First-principles data

1. PtRb<sub>2</sub>Zn (P-3m1): r²SCAN+rVV10 density ρ 5.23 g/cc, energy relative to the most stable decomposition products 215 meV atom⁻¹, atomization energy per atom 2.47 eV atom⁻¹, density of states at the Fermi energy 0.32 per eV per atom